Computed values

r²SCAN+rVV10 run on C14H12F2MnO6 (space group P21/c) finished: atomic volume = 9.6 Å³ per atom